{"compound": "Li4CuTeO6", "space_group": "C2", "method": "r2SCAN+U", "volume [Å³ per atom]": 9.3}
{"compound": "C8H20N10Ni", "space_group": "P2_1/c", "method": "r2SCAN+rVV10", "volume [Å³ per atom]": 7.9}
{"compound": "ordered Hf0.5Zr0.5S2", "space_group": "C2/m", "method": "r2SCAN+rVV10", "volume [Å³ per atom]": 23.1}
{"compound": "BaNiSi3", "space_group": "I4mm", "method": "r²SCAN", "volume [Å³ per atom]": 18.5}